Relaxed structures from a DFT study of pyridine adsorbed on GaAs(110), with one OH on each top Ga and one H on each top As

They can include metastable forms and reference structures, such as a clean host or a free molecule. Learned potentials proposed many of the starting structures, and made any amorphous part.

A slab (As30C5Ga30H29NO12), relaxed in r2SCAN+rVV10 with the first 42 atoms held:
107
Lattice="11.9803 0 0 0 11.2952 0 0 0 33" pbc="T T F"
H 0.693 4.458 5.005
H 4.683 4.457 5.003
H 8.671 4.458 5
H 0.688 10.106 5.002
H 4.677 10.106 5
H 8.676 10.107 5.001
O 3.862 4.509 5.504
O 7.853 4.507 5.505
O 11.853 4.505 5.507
O 3.858 10.156 5.505
O 7.857 10.155 5.505
O 11.848 10.156 5.504
H 2.028 2.266 5.864
H 6.022 2.264 5.863
H 10.014 2.266 5.864
H 2.027 7.912 5.863
H 6.022 7.912 5.863
H 10.016 7.911 5.863
Ga 0.007 5.607 6.942
Ga 4 5.609 6.94
Ga 7.993 5.608 6.941
Ga 0.006 11.257 6.94
Ga 3.999 11.257 6.94
Ga 7.994 11.256 6.94
As 2.003 1.36 7.065
As 5.997 1.359 7.064
As 9.991 1.36 7.066
As 2.004 7.007 7.065
As 5.997 7.007 7.065
As 9.991 7.006 7.065
Ga 1.995 2.848 9.015
Ga 5.989 2.847 9.014
Ga 9.982 2.848 9.015
As 0 4.254 8.992
As 3.993 4.253 8.988
As 7.986 4.253 8.988
Ga 1.995 8.495 9.015
Ga 5.989 8.495 9.014
Ga 9.983 8.493 9.014
As -0.001 9.901 8.988
As 3.993 9.901 8.988
As 7.987 9.9 8.988
Ga 3.994 0.007 10.991
As 1.993 1.418 10.989
As 5.991 1.417 10.994
As 9.982 1.413 10.992
Ga 7.993 5.638 11.002
Ga 3.997 5.661 10.984
Ga 11.97 5.653 10.995
As 1.993 7.064 10.992
As 5.997 7.061 10.989
As 9.98 7.066 10.997
Ga 7.987 11.293 10.995
Ga 11.975 11.293 10.997
Ga 1.997 2.898 12.931
Ga 5.985 2.845 12.976
Ga 9.993 2.806 12.995
As 7.997 4.23 13.008
As 4.005 4.275 12.988
As 11.962 4.262 13.002
Ga 1.994 8.509 12.96
Ga 5.983 8.493 12.964
Ga 9.986 8.471 12.995
As 3.994 9.909 12.997
As 7.989 9.88 12.992
As 11.973 9.9 13.006
As 5.993 1.349 14.92
As 9.989 1.293 14.942
As 1.998 1.435 14.865
As 1.99 7.027 14.903
As 5.98 7.016 14.919
Ga 3.952 0.006 15.026
Ga 3.974 5.626 15.04
Ga 7.952 5.598 15.048
As 9.971 6.982 14.956
Ga 0.01 5.613 15.059
Ga 7.965 11.186 15.053
Ga 0.066 11.26 15.058
H 10.01 2.232 16.121
H 2.034 2.318 16.083
H 6.016 2.266 16.115
H 2.007 7.923 16.111
H 6.049 7.929 16.114
H 9.958 7.905 16.146
O 7.803 10.015 16.416
O 0.017 4.53 16.517
O 3.801 4.554 16.496
O 7.698 4.552 16.513
O 0.293 10.188 16.504
O 3.598 10.279 16.492
H 1.236 10.136 16.717
H 8.497 4.088 16.786
H 0.911 4.447 16.868
H 4.646 4.401 16.931
H 4.387 9.923 16.912
H 7.982 10.505 17.245
H 10.392 10.582 18.137
C 10.102 0.304 18.38
N 8.794 0.579 18.35
C 8.418 1.836 18.607
H 7.351 2.037 18.57
H 0.138 0.97 18.652
C 11.074 1.256 18.663
C 10.674 2.558 18.923
C 9.316 2.855 18.899
H 11.403 3.334 19.121
H 8.955 3.857 19.096

A slab (As30C5Ga30H29NO12), relaxed in r2SCAN+rVV10 with the first 42 atoms held:
107
Lattice="11.9803 0 0 0 11.2952 0 0 0 33" pbc="T T F"
H 0.693 4.458 5.005
H 4.683 4.457 5.003
H 8.671 4.458 5
H 0.688 10.106 5.002
H 4.677 10.106 5
H 8.676 10.107 5.001
O 3.862 4.509 5.504
O 7.853 4.507 5.505
O 11.853 4.505 5.507
O 3.858 10.156 5.505
O 7.857 10.155 5.505
O 11.848 10.156 5.504
H 2.028 2.266 5.864
H 6.022 2.264 5.863
H 10.014 2.266 5.864
H 2.027 7.912 5.863
H 6.022 7.912 5.863
H 10.016 7.911 5.863
Ga 0.007 5.607 6.942
Ga 4 5.609 6.94
Ga 7.993 5.608 6.941
Ga 0.006 11.257 6.94
Ga 3.999 11.257 6.94
Ga 7.994 11.256 6.94
As 2.003 1.36 7.065
As 5.997 1.359 7.064
As 9.991 1.36 7.066
As 2.004 7.007 7.065
As 5.997 7.007 7.065
As 9.991 7.006 7.065
Ga 1.995 2.848 9.015
Ga 5.989 2.847 9.014
Ga 9.982 2.848 9.015
As 0 4.254 8.992
As 3.993 4.253 8.988
As 7.986 4.253 8.988
Ga 1.995 8.495 9.015
Ga 5.989 8.495 9.014
Ga 9.983 8.493 9.014
As -0.001 9.901 8.988
As 3.993 9.901 8.988
As 7.987 9.9 8.988
Ga 7.989 0.009 10.99
As 2.009 1.401 10.982
As 5.974 1.394 10.972
As 9.987 1.411 10.985
Ga 0.009 5.662 10.991
Ga 3.994 5.66 10.982
Ga 7.975 5.656 10.995
As 2.005 7.077 11.007
As 5.982 7.083 10.999
As 9.982 7.058 10.995
Ga 3.984 11.241 11.033
Ga 0.006 11.292 11
Ga 2.023 2.832 12.948
Ga 5.973 2.824 12.934
Ga 5.897 8.612 12.915
Ga 9.977 2.839 12.957
As 0.007 4.221 12.974
As 7.974 4.239 12.999
As 4.001 4.258 12.99
Ga 2.099 8.548 12.968
Ga 9.984 8.489 12.97
As 0.022 9.867 12.993
As 7.984 9.892 12.983
As 3.98 10.082 13.164
As 5.981 7.104 14.84
As 9.978 1.333 14.893
As 6.013 1.414 14.948
As 2.012 6.97 14.903
As 9.979 6.973 14.914
As 1.914 1.481 15.006
Ga 0.005 5.565 14.995
Ga 4.054 5.624 15.033
Ga 7.914 5.65 15.01
Ga 0.005 11.233 15.016
Ga 7.959 11.239 15.022
Ga 3.949 0.433 15.835
H 3.83 9.4 15.787
H 6.363 2.443 16
H 1.488 2.53 16.008
H 10.027 2.231 16.104
H 1.996 7.828 16.145
H 10.024 7.871 16.124
H 6.007 7.958 16.082
O 11.941 4.408 16.411
O 4.247 4.589 16.519
O 7.564 4.682 16.522
O 3.769 10.045 16.497
O 11.869 10.204 16.511
O 7.876 10.273 16.564
H 5.188 4.551 16.744
H 8.318 4.162 16.816
H 0.765 9.971 16.838
H 8.758 10.032 16.868
H 0.111 4.858 17.247
N 4.315 1.145 17.747
H 3.081 2.799 17.655
H 5.65 10.874 17.941
C 3.82 2.282 18.25
C 5.275 0.48 18.412
C 4.271 2.8 19.452
C 5.769 0.94 19.617
H 3.86 3.733 19.814
H 6.55 0.384 20.118
C 5.261 2.12 20.146
H 5.64 2.51 21.083

A slab (As30C5Ga30H29NO12), relaxed in r2SCAN+rVV10 with the first 42 atoms held:
107
Lattice="11.9803 0 0 0 11.2952 0 0 0 33" pbc="T T F"
H 0.693 4.458 5.005
H 4.683 4.457 5.003
H 8.671 4.458 5
H 0.688 10.106 5.002
H 4.677 10.106 5
H 8.676 10.107 5.001
O 3.862 4.509 5.504
O 7.853 4.507 5.505
O 11.853 4.505 5.507
O 3.858 10.156 5.505
O 7.857 10.155 5.505
O 11.848 10.156 5.504
H 2.028 2.266 5.864
H 6.022 2.264 5.863
H 10.014 2.266 5.864
H 2.027 7.912 5.863
H 6.022 7.912 5.863
H 10.016 7.911 5.863
Ga 0.007 5.607 6.942
Ga 4 5.609 6.94
Ga 7.993 5.608 6.941
Ga 0.006 11.257 6.94
Ga 3.999 11.257 6.94
Ga 7.994 11.256 6.94
As 2.003 1.36 7.065
As 5.997 1.359 7.064
As 9.991 1.36 7.066
As 2.004 7.007 7.065
As 5.997 7.007 7.065
As 9.991 7.006 7.065
Ga 1.995 2.848 9.015
Ga 5.989 2.847 9.014
Ga 9.982 2.848 9.015
As 0 4.254 8.992
As 3.993 4.253 8.988
As 7.986 4.253 8.988
Ga 1.995 8.495 9.015
Ga 5.989 8.495 9.014
Ga 9.983 8.493 9.014
As -0.001 9.901 8.988
As 3.993 9.901 8.988
As 7.987 9.9 8.988
Ga 3.986 0.004 10.993
Ga 7.987 0.008 10.99
As 1.99 1.413 10.991
As 5.986 1.416 10.996
As 9.985 1.42 10.989
Ga 3.985 5.634 11.006
Ga 0.008 5.655 10.993
Ga 7.979 5.66 10.984
As 2 7.065 10.996
As 5.98 7.062 10.986
As 9.983 7.062 10.995
Ga 11.979 11.289 10.998
Ga 9.983 2.901 12.929
Ga 5.99 8.518 12.942
Ga 1.985 2.805 12.994
Ga 5.992 2.841 12.981
As 3.98 4.23 13.016
As 0.017 4.263 12.998
As 7.97 4.274 12.989
Ga 1.992 8.469 12.995
Ga 9.976 8.489 12.977
As 3.982 9.891 12.991
As 7.991 9.913 12.998
As 11.978 9.886 13.003
As 1.977 1.286 14.935
As 5.981 1.347 14.928
As 9.983 1.437 14.862
As 9.964 6.997 14.932
As 5.975 7.051 14.885
Ga 8.023 0.011 15.027
Ga 7.945 5.63 15.037
As 1.995 6.982 14.959
Ga 4.017 5.61 15.052
Ga 11.955 5.604 15.061
Ga 4.003 11.192 15.057
Ga 11.902 11.243 15.05
H 2.008 2.223 16.114
H 6.004 2.262 16.123
H 10.012 2.324 16.078
H 2.014 7.906 16.147
H 9.967 7.902 16.133
H 5.928 7.953 16.09
O 4.133 10.044 16.443
O 11.758 4.538 16.52
O 4.107 4.554 16.527
O 7.676 4.571 16.491
O 11.633 10.142 16.467
O 8.399 10.285 16.49
H 10.686 10.12 16.674
H 0.604 4.123 16.79
H 5.02 4.51 16.837
H 7.619 9.927 16.925
H 8.493 4.363 16.955
H 3.914 10.546 17.254
H 1.515 10.482 18.195
N 2.998 0.62 18.326
C 1.719 0.234 18.394
H 4.308 2.209 18.431
C 3.266 1.915 18.515
H 11.639 0.733 18.695
C 0.674 1.107 18.666
C 2.289 2.865 18.784
C 0.965 2.45 18.87
H 2.569 3.905 18.9
H 0.175 3.163 19.071

A slab (As30C5Ga30H29NO12), relaxed in r2SCAN+rVV10 with the first 42 atoms held:
107
Lattice="11.9803 0 0 0 11.2952 0 0 0 33" pbc="T T F"
H 0.693 4.458 5.005
H 4.683 4.457 5.003
H 8.671 4.458 5
H 0.688 10.106 5.002
H 4.677 10.106 5
H 8.676 10.107 5.001
O 3.862 4.509 5.504
O 7.853 4.507 5.505
O 11.853 4.505 5.507
O 3.858 10.156 5.505
O 7.857 10.155 5.505
O 11.848 10.156 5.504
H 2.028 2.266 5.864
H 6.022 2.264 5.863
H 10.014 2.266 5.864
H 2.027 7.912 5.863
H 6.022 7.912 5.863
H 10.016 7.911 5.863
Ga 0.007 5.607 6.942
Ga 4 5.609 6.94
Ga 7.993 5.608 6.941
Ga 0.006 11.257 6.94
Ga 3.999 11.257 6.94
Ga 7.994 11.256 6.94
As 2.003 1.36 7.065
As 5.997 1.359 7.064
As 9.991 1.36 7.066
As 2.004 7.007 7.065
As 5.997 7.007 7.065
As 9.991 7.006 7.065
Ga 1.995 2.848 9.015
Ga 5.989 2.847 9.014
Ga 9.982 2.848 9.015
As 0 4.254 8.992
As 3.993 4.253 8.988
As 7.986 4.253 8.988
Ga 1.995 8.495 9.015
Ga 5.989 8.495 9.014
Ga 9.983 8.493 9.014
As -0.001 9.901 8.988
As 3.993 9.901 8.988
As 7.987 9.9 8.988
Ga 0.001 0.014 10.981
Ga 3.982 0.008 10.996
Ga 7.996 0.012 10.988
As 1.989 1.435 11
As 5.989 1.41 10.994
As 9.991 1.429 11.006
Ga 7.993 5.644 11
Ga 11.972 5.594 11.036
Ga 3.995 5.656 10.991
As 1.981 7.042 10.973
As 9.996 7.048 10.982
As 5.994 7.058 10.985
Ga 1.903 2.962 12.917
Ga 1.98 8.472 12.935
Ga 10.01 8.481 12.946
Ga 5.991 2.841 12.969
Ga 10.085 2.9 12.967
As 3.991 4.242 12.983
As 8.01 4.22 12.993
Ga 5.984 8.484 12.958
As 0.008 9.906 12.989
As 3.982 9.886 13
As 7.993 9.868 12.972
As 11.967 4.433 13.165
As 1.986 1.453 14.842
As 5.986 1.326 14.913
As 9.998 1.321 14.903
As 5.987 6.977 14.895
As 2.021 7.062 14.949
Ga 3.921 0.001 15.011
Ga 3.966 5.59 15.021
Ga 7.998 5.586 15.016
As 9.904 7.132 15.004
Ga 7.991 11.212 14.994
Ga 0.059 11.269 15.034
H 11.817 3.753 15.783
Ga 11.937 6.081 15.834
H 2.372 8.091 16
H 9.478 8.18 16.006
H 6.032 2.224 16.123
H 9.98 2.179 16.145
H 2.013 2.308 16.084
H 6.034 7.876 16.105
O 7.944 10.055 16.409
O 11.751 4.398 16.495
O 7.896 4.554 16.512
O 0.246 10.23 16.518
O 3.575 10.327 16.523
O 3.876 4.624 16.563
H 1.185 10.192 16.747
H 8.776 4.335 16.837
H 4.331 9.81 16.817
H 4.755 4.376 16.868
H 8.102 10.504 17.245
N 0.321 6.787 17.749
H 11.068 8.441 17.662
H 1.656 5.22 17.938
C 11.8 7.917 18.26
C 1.275 6.115 18.416
C 0.255 8.419 19.475
C 1.754 6.56 19.633
H 11.818 9.346 19.845
H 2.529 5.998 20.136
C 1.236 7.732 20.172
H 1.602 8.108 21.119
